Calculated properties

Q: What does DFT-PBE give for a (110)-oriented surface of monoclinic CaV2O6 (C2/m) (thickness t = 13.7 Å)?
A: The EA is 4.78 eV.

Task: estimate the PBE+D3(BJ) result for a freestanding sheet of monoclinic CdZnCl4 (P2/m) (number of layers: 1).
Answer: EA 3.76 eV

Q: What does HSE06@PBE give for a freestanding sheet of monoclinic Ge2SSe (P21/m) (2 layers thick)?
A: The EA is 3.33 eV.

Q: What does DFT (LDA) give for a freestanding sheet of monoclinic W2Se3Te (C2/m) (number of layers: 1) (remark: doubtful)?
A: The EA is 3.90 eV.

Measurements on Ta2O5 (phase not stated) find an electron affinity of 3.3 eV.
Q: What does DFT-r2SCAN give for a (100)-oriented surface of orthorhombic Ta2O5 (Cmmm) (thickness t = 7.7 Å)?
A: The EA is 3.62 eV.

Task: estimate the DFT-PBEsol result for the (0001) surface of AlGaO3 (R-3) (8.8 Å film).
Answer: EA 2.96 eV

Task: estimate the DFT (LDA) result for the (11-20) surface of SrCdSnH2 (P3m1) (9.5 Å film).
Answer: EA 4.02 eV

Experiment gives Si3N4 (amorphous) an electron affinity of 2.1 eV.
Task: estimate the HSE06@PBE result for the (0001) surface of β-Si3N4 (P63/m) (5.9 Å film).
Answer: EA 3.48 eV

Task: estimate the PBE0@PBE result for a (010)-oriented surface of sinoite (Si2N2O) (thickness t = 11.0 Å).
Answer: EA 2.56 eV

Task: estimate the HSEsol result for a freestanding sheet of monoclinic NiPO3 (C2/m) (number of layers: 1) (remark: not the ground state).
Answer: EA 4.79 eV

Task: estimate the DFT-PBEsol result for a (10-10)-oriented surface of hexagonal Ge3Si (P63mc) (6.9 Å slab, dangling bonds saturated with H).
Answer: EA 3.55 eV

Task: estimate the DFT (LDA) result for a freestanding sheet of 3R-WS2 (R3m) (2 layers thick) (remark: doubtful).
Answer: EA 4.13 eV

Measurements on BN (cubic, F-43m) find an electron affinity of -0.3 eV.
Q: What does HSE06@PBE give for a freestanding sheet of hexagonal BN (P-6m2) (4 layers thick) (remark: doubtful)?
A: The EA is 0.99 eV.

Q: What does DFT-r2SCAN give for the (10-10) surface of K2PtF6 (P-3m1) (20.4 Å film)?
A: The EA is 3.38 eV.

Q: What does AM05 give for the (101) surface of Na4SSe (P4/mmm) (3.8 Å film)?
A: The EA is 1.05 eV.

Task: estimate the DFT-PBEsol result for a freestanding sheet of rhombohedral BiSbTe3 (R3m) (2 layers thick) (remark: doubtful).
Answer: EA 4.43 eV